Simulation summary

We ran r2SCAN+rVV10 on Sr2Pd2Sn [Fdd2] and found that its bulk modulus B is 56 GPa. When BaY2S4 [Pnma] is calculated with r2SCAN, the bulk modulus B is 64 GPa. When PbCN2 [R-3m] is calculated with r2SCAN+rVV10, the bulk modulus B is 66 GPa. When NiCd15Sn16As24P8 [P1] is calculated with r2SCAN+rVV10, the bulk modulus B is 60 GPa. We ran r2SCAN on L21 Co2TaGa and found that its bulk modulus B is 219 GPa. When Ba2Pt3Ga5 [Ibam] is calculated with r2SCAN, the bulk modulus B is 78 GPa. When NaCdGe [P2_1/c] is calculated with r2SCAN, the bulk modulus B is 35 GPa. We ran r2SCAN+rVV10 on ordered Mg0.25Cd0.75Te [P-43m] and found that its bulk modulus B is 42 GPa. When Dy5Ni2Sb [I4/mcm] is calculated with r2SCAN+rVV10, the bulk modulus B is 71 GPa. We ran r2SCAN on LaFe2Si2 [I4/mmm] and found that its bulk modulus B is 100 GPa. We ran r2SCAN on LiNi4Al3 [P4/mmm] and found that its bulk modulus B is 131 GPa. When Cd2Ti3O8 [P6_3mc] is calculated with r2SCAN, the bulk modulus B is 148 GPa.